formula; symmetry; case; functional; remark; result
gaseous Cu(NH3); -; name: amminecopper; binary-encounter-Bethe (BEB) theory on Hartree-Fock orbitals with an ωB97M-V threshold; "not checked against measurements; Hartree-Fock's electronic state may differ from DFT's"; "50 eV total electron ionisation (EI) cross-section 6.69 Å²; 70 eV total electron ionisation (EI) cross-section 6.94 Å²; 100 eV total electron ionisation (EI) cross-section 6.83 Å²; 200 eV total electron ionisation (EI) cross-section 5.87 Å²; 500 eV total electron ionisation (EI) cross-section 3.91 Å²; 1000 eV total electron ionisation (EI) cross-section 2.55 Å²"
O interstitial in a metal–insulator–metal stack of amorphous Al2O3 with Pt(111) electrodes; -; d = 1.2 Å from the electrode's outermost plane, interface 1, 9.9×10¹³ cm^-2; DFT-PBEsol; "one site in one model; not checked against measurements"; formation energy with the electron reservoir at the electrode Fermi level and O2 molecules as the atomic reservoir -0.97 eV
bromine replacing one host atom in the outermost plane of the rhodium (111) surface; -; Br moves off-site on relaxation; BEEF-vdW on rescaled rev-vdW-DF2 geometries; "the same calculation in rev-vdW-DF2 missed its lab check on pure metals; metastable, as the impurity lies lower away from the site"; "substitution energy of Br for Rh (Br referenced to gas-phase HBr minus ½ H2, Rh to solid Rh) -0.29 eV; solute segregation energy (zero at the corresponding site 4.3 Å deep, negative where this site is more stable) -3.50 eV"
a-InGaZnO4 at a low density of 5.24 g/cm³; -; "H atom (neighbours Zn at 1.74 Å (which has 4 O), In at 1.86 Å (4 O); nearest O at 2.71 and 2.72 Å) at an O vacancy holding one H (charge +1; as H on metal; the missing O was bonded to 1 In and 2 Zn; nearest metals Zn at 1.8 Å, In at 2.2 Å, Zn at 2.9 Å, Ga at 3.1 Å and Ga at 3.2 Å)"; LAK on r2SCAN geometries; "such values missed their lab check, which had only other elements; a learned potential made the glass"; "²H quadrupole coupling constant C_Q 0.053 MHz; quadrupole asymmetry parameter η 0.47"
Mo(321) with adsorbed NH3; -; -; rev-vdW-DF2; -; "adsorption-induced change in zero-point energy 0.09 eV; Bader net charge Q_ads 0.05 e; ΔΦ (after minus before adsorption) at one adsorbate per 1.11 nm² -0.70 eV; highest harmonic wavenumber of the adsorbate 3431 cm⁻¹"
amorphous Si3N4 with 4.3 NH2 and 4.3 NH per nm²; -; reaction N-H* + ZrCp(NMe2)3 → N-Zr(NMe2)3* + CpH (ZrCp(NMe2)3 = (cyclopentadienyl)tris(dimethylamido)zirconium), 1.16 nm² cell, gas at 10 Pa; transition-state theory on HSE06-D3(BJ)//r2SCAN+rVV10; "r2SCAN+rVV10 missed its lab check on sticking probabilities; its edge-sharing tetrahedra may be unusually reactive; one patch of a glass that a learned potential made; the slab has a lower form; with estimated vibrations"; lg(k/s⁻¹) for the reaction starting from the adsorbed state, 250 °C -3.1
wurtzite GaN; -; oxygen interstitial, overall spin moment 1 μB when the defect charge is +1, 0 μB when it is 0; DFT (r2SCAN); "the same atoms are lower as another defect; from an extrapolated curve; such barriers missed their lab check, and real ones can be far lower"; "classical thermal barrier for hole capture from the 1D configuration-coordinate model, starting charge state 0 0.07 eV; Marcus-theory energy barrier to hole capture, initial charge 0 0.03 eV"
thermal ALD of RhSi on Si-terminated MnP-type RhSi(011) (b < a < c) using [RhCl(PF3)2]2 followed by Si3H8; -; doses: 10 Pa for 2 s then 100 Pa for 10 s, with 5 s purges; a mean-field microkinetic model on RPBE//rev-vdW-DF2 (worse than guessing on published processes); "this model missed its lab check; growth from the precursor alone may be false; some by-products' volatility is assumed; saturation is unsure, as dense layers rebuild the surface; self-limited growth, off the film's composition; the amount may depend on the film's assumed reach"; "net Rh loading per cycle at T = 400 °C 1.7 atoms/nm²; net Si loading per cycle at T = 400 °C 0.98 atoms/nm²"
pristine RuAl(110); -; "surface Ru atom (bonded to H, 6 Al and 4 Ru, and to Al of the adsorbate; 0.1 Å above the adsorbate-free surface's top heavy atom) beside intact adsorbed AlHMe2, at a coverage of 1.00/nm²"; PBEsol ΔSCF on r2SCAN+rVV10 geometries; "its lab check passed, but had no case like this; partly dissociated, with a bond stretched by over 18%; its calibration, in a metal, may not carry over; at best metastable, as a reacted form is lower"; Ru 3d5/2 BE (vs. EF, one-point calibration to experiment) 278.92 eV
Mo3Si; Pm-3n; free-standing 0.48 nm diameter [100] nanowire, 6 atoms per repeat, as Mo4Si2; PBEsol on rescaled r2SCAN geometries; not checked against measurements; "per-atom excess energy E_exc vs. bulk (0 K, extra atoms vs. diamond Si) 1.927 eV/atom; excess energy per unit nominal surface area at 0 K with diamond-structure silicon as the reference for surplus atoms 2.55 J m⁻²"
Σ9 (110) twist grain boundary in fcc Cu; -; -; DFT (r2SCAN); not checked against measurements; "separation work with plain, relaxed crystal surfaces as the final state 2.64 J m⁻²; W_sep (perfect crystal, cleaved on the boundary planes) 3.70 J m⁻²"
gaseous GeH2(C2H4); -; name: (ethylene)dihydridogermanium; B2GP-PLYP-D3(BJ)//ωB97X-D3(BJ); not checked against measurements; "vertical ionization energy 8.33 eV; first adiabatic ionization energy 7.78 eV; EA (adiabatic, to the rearranged anion) 0.39 eV; anion vertical detachment energy (after anion rearrangement) 1.14 eV"
A15 Nb3Ga; -; r2SCAN-optimized geometry; HSE06 + Boltzmann transport with a constant mean free path; "the same calculation in r2SCAN missed its lab check; the lattice has imaginary phonons at 295 K in one or more functionals; the mean Hall coefficient's sign depends on the scattering that is assumed"; ordinary Hall coefficient R0 in the weak-field limit at 295 K (negative for electron-like carriers) -0.710 ×10⁻¹⁰ m³/C
SiC; #186; 4H, (11-20)[0001] shear, all other stress components relaxed; RPBE; "the same calculation in r2SCAN missed its lab check; in r2SCAN an instability sets in before the peak"; theoretical shear strength at the first true-stress peak 40.7 GPa
amorphous HfO2 with 6.7 OH per nm²; -; "HfCl4 adsorbed on a full inhibitor layer of 2,2,6,6-tetramethyl-3,5-heptanedione (enol) (bound by Hthd + OH* → C11H19O2* + H2O; 1.7 per nm²), 1.19 nm² cell"; r2SCAN+rVV10; "not checked against measurements; one patch of a glass that a learned potential made"; adsorption energy for molecular (undissociated) adsorption, negative if favourable -0.43 eV
α-Ge; -; antimony-vacancy complex, overall spin moment 2 μB when the defect charge is -1, 1 μB when it is -2; HISS; "the spin is unsure; such values missed their lab check"; "E(q = -1, Req of q = -2) − E(q = -1, Req of q = -1) 0.13 eV; Huang-Rhys parameter for charge state -1, from the relaxed geometry of charge state -2 11; effective mode energy in charge state -1, one-dimensional -1/-2 configuration coordinate 13 meV; E(q = -2, Req of q = -1) − E(q = -2, Req of q = -2) 0.13 eV; Huang-Rhys parameter for charge state -2, from the relaxed geometry of charge state -1 10; effective mode energy in charge state -2, one-dimensional -1/-2 configuration coordinate 13 meV"
defect complex of an oxygen vacancy and an added chlorine atom near the a-HfO2/a-InGa3Zn2O8 heterointerface; -; 0.7 Å deep in a-InGa3Zn2O8, measured from interface 1; HISS; "one site in one model; includes a wider rearrangement of the stack; not checked against measurements"; E_bind of Cl (isolated-atom reference, positive = stable against loss of the atom), same charge +1 with and without the atom 3.92 eV
bare W(100); -; one impact of a neutral 8 eV He atom, incident along the normal, on a line that passes 1.86 Å from W at the top and 1.91 Å from W at the top, slab at 0 K, depths below the host's highest atom, negative above it; r2SCAN molecular dynamics; one trajectory, not a mean; "instantaneous slab kinetic energy (t = 22.8 fs) 0.14 eV; instantaneous slab kinetic energy (t = 26.6 fs) 0.30 eV; instantaneous slab kinetic energy (t = 41.2 fs) 0.87 eV; instantaneous slab kinetic energy (t = 49.7 fs) 0.83 eV; instantaneous slab kinetic energy (t = 53.4 fs) 0.74 eV; instantaneous slab kinetic energy (t = 60.7 fs) 0.55 eV"
AbbA BccB-stacked parallel GaS bilayer; -; stacking read from the bottom up, capitals denote anions, electrostatically doped in a symmetric double-gate geometry, carrier temperature 300 K, ions clamped; rev-vdW-DF2 with spin-orbit coupling; "not checked against measurements; rough if the carriers fill a light pocket"; "Fermi level relative to the valence band maximum at a hole density of 3×10¹³ cm⁻² 31 meV; Fermi level relative to the valence band maximum at a hole density of 1×10¹³ cm⁻² 63 meV; Fermi level relative to the valence band maximum at a hole density of 0.3×10¹³ cm⁻² 96 meV; EF − E_CBM at an electron doping of 0.3×10¹³ cm⁻² -33 meV; EF − E_CBM at an electron doping of 1×10¹³ cm⁻² 7 meV; EF − E_CBM at an electron doping of 3×10¹³ cm⁻² 60 meV"
pristine TiN(100); -; intact adsorbed NH3, at a coverage of 0.86/nm²; r2SCAN on r2SCAN+rVV10 geometries; -; electron work function (EWF) with adsorbate 2.16 eV
amorphous oxide with a metal composition of In:Ga:Zn = 3:1:1; -; "Zn atom (bonded to 5 O; 3.69 Å from the defect) at an O vacancy (charge 0; the missing O was bonded to 2 In and 1 Zn; nearest metals In at 1.7 Å, Zn at 1.8 Å, In at 1.9 Å, In at 3.3 Å and Zn at 3.3 Å)"; LAK on r2SCAN geometries; "such values missed their lab check; a learned potential made the glass; it may ionize in a larger cell; includes a lasting rearrangement of the glass"; nuclear quadrupole coupling constant C_Q of ⁶⁷Zn 12.8 MHz
interstitial H in amorphous Ga2O3; -; 180-atom sample no. 7; hybrid DFT (HSE06); "a learned potential made the glass; the activation energy is too high, to judge by measurements"; long-range migration enthalpy Em from the ground-state site, q = +1 1.30 eV
amorphous SiO2 with 4.1 OH per nm²; -; "reaction [CH2O3S]H* + RuO4 → [CH2O3S]ORuO2(OH)* at a full inhibitor layer of methanesulfonic acid (bound by MeSO3H + OH* → CH3SO3* + H2O; 3.4 per nm²), 1.45 nm² cell, gas at 10 Pa"; transition-state theory on r2SCAN+rVV10; "not checked against measurements; an unconfirmed saddle; one patch of a glass that a learned potential made; the slab has a lower form; with estimated vibrations"; "log10 of the net rate per site in s⁻¹ at 150 °C, ignoring competing reactions -10.2; log10 of the net rate per site in s⁻¹ at 250 °C, ignoring competing reactions -8.2; log10 of the net rate per site in s⁻¹ at 350 °C, ignoring competing reactions -6.9"
V-on-W substitutional defect in freestanding 1L-WSe2 (2H, biaxial strain ε = +2%); -; -; r2SCAN+rVV10 + SOC; "a carrier spreads over the cell; such values missed their lab check"; "(-1/0) charge transition level above the VBM 0.38 eV; (-1/0) charge transition level below the CBM 0.78 eV; CTL (0/-1) w.r.t. vacuum -4.78 eV"